{"compound": "HfPtS3Se", "space_group": "Pm", "system": "sheet, 2L", "method": "MS-PBEl", "hole effective mass m_h* harmonically averaged over directions [mₑ]": 0.815}
{"compound": "CdSnTe4Zn2", "space_group": "I-4", "method": "r2SCAN+rVV10", "hole effective mass m_h* harmonically averaged over directions [mₑ]": 0.473}
{"compound": "GaIn3S2Se2", "space_group": "Pm", "method": "LDA", "hole effective mass m_h* harmonically averaged over directions [mₑ]": 0.170}
{"compound": "ordered In0.4Al0.6Sb", "space_group": "Imm2", "method": "GGA-PBEsol", "hole effective mass m_h* harmonically averaged over directions [mₑ]": 0.284, "VRH shear modulus G [GPa]": 25.50, "VRH Young's modulus [GPa]": 65.21, "ν_H": 0.279, "Vickers hardness predicted by an empirical model [GPa]": 3.851}
{"compound": "CaMg2S3", "space_group": "Immm", "method": "SCAN+rVV10", "hole effective mass m_h* harmonically averaged over directions [mₑ]": 0.566}
{"compound": "MgZnHg2STe3", "space_group": "Pm", "method": "HSE", "hole effective mass m_h* harmonically averaged over directions [mₑ]": 0.245, "energy of mixing ΔE_mix (reference states: MgZn3STe3 and MgHg3STe3, both in space group Pm) [meV atom⁻¹]": 0.013}
{"compound": "SSb2Se2", "space_group": "R3m", "system": "sheet, 1-layer", "method": "rVV10", "hole effective mass m_h* harmonically averaged over directions [mₑ]": 0.706}
{"compound": "Cd2HgMgSeTe3", "space_group": "P1", "method": "GGA-PBEsol", "remark": "doubtful: it relaxed to a cell whose proportions differ from the given one's by over 8%", "hole effective mass m_h* harmonically averaged over directions [mₑ]": 0.154, "energy of mixing ΔE_mix (reference states: MgCd3SeTe3 and MgHg3SeTe3, both in space group Cm) [meV atom⁻¹]": -0.602}
{"compound": "BaO3Pt", "space_group": "P6_3mc", "method": "GGA-PBEsol", "remark": "doubtful", "hole effective mass m_h* harmonically averaged over directions [mₑ]": 2.581}
{"compound": "Cu2Ga2Te3S", "space_group": "C2", "method": "mBJ", "hole effective mass m_h* harmonically averaged over directions [mₑ]": 0.346}
{"compound": "HfS12Sn2Ti2Zr", "space_group": "P1", "method": "rev-vdW-DF2", "hole effective mass m_h* harmonically averaged over directions [mₑ]": 0.900, "energy of mixing ΔE_mix (reference states: HfTiSnS6 and ZrTiSnS6, both in space group Cm) [meV atom⁻¹]": 0.124}
{"compound": "Ag4Al3GaTe8", "space_group": "P1", "method": "GGA-PBEsol", "hole effective mass m_h* harmonically averaged over directions [mₑ]": 0.620, "energy of mixing ΔE_mix (reference states: AgGaTe2 and AgAlTe2, both in space group P21/c) [meV atom⁻¹]": 0.628}
{"compound": "ITeV", "space_group": "P2_1/m", "method": "rSCAN", "hole effective mass m_h* harmonically averaged over directions [mₑ]": 1.114, "largest atomic spin magnetic moment [μB]": 2.119}
{"compound": "CdMg2Se5Zn2", "space_group": "R3m", "method": "GGA-PBEsol", "hole effective mass m_h* harmonically averaged over directions [mₑ]": 0.357}
{"compound": "Zn6S2SeTe3", "space_group": "Cm", "method": "r²SCAN", "hole effective mass m_h* harmonically averaged over directions [mₑ]": 0.279}
{"compound": "BaPdTe", "space_group": "I4_1md", "method": "r2SCAN+SOC", "hole effective mass m_h* harmonically averaged over directions [mₑ]": 0.263}
{"compound": "anti-Ruddlesden-Popper OSb2Sr4", "method": "GGA-PBEsol", "hole effective mass m_h* harmonically averaged over directions [mₑ]": 0.260}
{"compound": "Cu2SeSiTe2", "space_group": "Cmc2_1", "method": "WC", "hole effective mass m_h* harmonically averaged over directions [mₑ]": 0.502}
{"compound": "SrCaCo4Ga2B2", "space_group": "C2", "method": "HSE", "remark": "doubtful", "hole effective mass m_h* harmonically averaged over directions [mₑ]": 0.516}
{"compound": "Mg2GaSbN4", "space_group": "Pmc21", "method": "GGA-PBEsol", "remark": "doubtful", "hole effective mass m_h* harmonically averaged over directions [mₑ]": 1.454}
{"compound": "Pb2S2Se2SnZn", "space_group": "P2_1/m", "method": "GGA-PBEsol", "hole effective mass m_h* harmonically averaged over directions [mₑ]": 0.177}
{"compound": "Cl3IPdRb2", "space_group": "Amm2", "method": "LAK", "remark": "doubtful", "hole effective mass m_h* harmonically averaged over directions [mₑ]": 1.841}
{"compound": "MoReS4", "space_group": "Pm", "method": "r2SCAN+D3(BJ)-ATM", "remark": "doubtful: the gap is so narrow that the bands may be inverted", "hole effective mass m_h* harmonically averaged over directions [mₑ]": 0.928}
{"compound": "CdO3Sr2", "space_group": "Immm", "method": "r²SCAN", "remark": "doubtful", "hole effective mass m_h* harmonically averaged over directions [mₑ]": 1.162}